Calculated properties

Pt3SSe2Te3 (space group Cm, no. 8) by HSE06 hybrid DFT -> calculated electronic band gap 0.0 eV
Ba2VSeS3 (space group P21, no. 4) by r2SCAN meta-GGA -> ⟨dNN⟩ for S 2.206 Å, ⟨dNN⟩ for Se 2.331 Å
LiCdBO3 (space group P-6), neutral Cd vacancy, 36-atom cell, from the pure elements by r2SCAN+rVV10 (remark: doubtful: it includes the strain energy of another functional's geometry) -> E_form 5.4 eV
Sc5ZrIn4 (space group P4/mmm, no. 123) by r2SCAN+D3(BJ) -> DOS near EF (about ±0.4 eV) 0.774 states/eV per atom
Mg4ZnHg3F8 (space group R-3m) by PET-MAD-S 1.6 (machine-learned potential) -> E_f -2.7 eV atom⁻¹
Zr3CoRh2Cu3Si6 (space group F222, no. 22) by r2SCAN meta-GGA -> density 6.890 g/cm^3, mean nearest-neighbour (NN) spacing 2.421 Å, a 5.318 Å, length of lattice vector b 10.20 Å, c-axis length 15.96 Å, mean Rh–neighbor distance (8 nearest neighbors) 2.517 Å
Ta2RuSi2 (space group C2/m), Cu substituting for Ru, 1 in 6 by r2SCAN meta-GGA -> substitution energy E_sub 2.5 eV
tetragonal perovskite KNbO3, S at the O position (next to 2 Nb), 1 in 24 by SevenNet-0 (machine-learned potential) -> substitution energy E_sub 3.4 eV
HgI2, neutral I vacancy (site 1 of 3) in a sheet, 24-atom cell, Hg-rich by DFT-LDA (remark: doubtful: it includes the strain energy of another functional's geometry) -> E_form 1.6 eV
Ba3ZrRu2O9 (space group P63/mmc, no. 194), neutral Ba vacancy (site 1 of 2), 30-atom cell by r2SCAN meta-GGA -> average outward breathing displacement of the defect's nearest neighbours 0.035 Å, maximum host-atom displacement Δr_max 0.176 Å
Pd8Al (space group I4/mmm, no. 139), (0 0 1)-oriented surface, 5.8 Å film by SG4 -> DOS near EF (about ±0.2 eV) 1.315 states/eV per atom
AlBNP (space group Pmc21, no. 26), O at the N position, 1 in 8 by DFT (PBEsol) -> calculated max. energy gap near EF 0.733 eV, calculated HOMO-LUMO energy gap ΔEHL 0.000 eV